Task: estimate the r2SCAN+rVV10 result for a Pt atom (in a molecule with no bond to the surface; bonded to 8 C) of intact adsorbed Pt(MeCp)Me3 on (0001)-oriented α-Al₂O₃ with its surface hydroxylated to 15.3 bridging OH per nm² (surface concentration Γ = 0.73 nm⁻²).
Answer: shortest bond length Pt-C 2.06 Å, longest bond length Pt-C 2.35 Å and height above the adsorbate-free surface's top heavy atom 4.0 Å